Within r2SCAN with HSE06 band edges, a N atom occupying a Sb lattice site (N_Sb) in half-Heusler NbRuSb is found to have a zero phonon line (hole capture at charge -1) of 0.73 eV, a relaxation energy (hole capture at charge -1) of 0.30 eV, a mean phonon energy (hole capture at charge -1) of 16 meV, a lower bound on the Huang Rhys factor (hole capture at charge -1) of 18.4, a classical barrier to nonradiative capture (hole capture at charge -1) of 0.16 eV and an emission peak if radiative (hole capture at charge -1) of 0.43 eV.
Within r2SCAN+U, the (110) surface of VB2O4 (space group C2/c, #15) (outermost layer O, subsurface B) is found to have a moment within spheres of topmost atoms (V) of 2.16 μB.